When Fe<sub>8</sub>Co<sub>4</sub>PbGe<sub>3</sub> in P-43m is calculated with SevenNet-l3i5 (machine-learned potential), the modulus of rigidity (Hill average) is 28.06 GPa, the modulus of elasticity (Hill average) is 78.23 GPa, the stiffness matrix element C11 is 124.1 GPa, the stiffness matrix element C12 is 122.6 GPa, the stiffness matrix element C44 is 89.90 GPa and the Poisson's ratio (Hill) is 0.394. When Ti<sub>3</sub>WO<sub>8</sub> in Immm is calculated with HSE06 hybrid DFT, the cell volume per atom is 10.6 Å³ per atom. When BaNd2O4 in Cmcm is calculated with GGA-PBEsol, the net spin moment is 0.86 μB/atom. We ran MN15-L on Sc<sub>2</sub>C in P-3m1 and found that its optical reflectance for 589 nm light is 30.02 %, its index of refraction at 589 nm is 2.661, its 589 nm extinction coefficient is 1.344, its index of refraction at 193 nm is 2.010 and its 193 nm extinction coefficient is 1.403.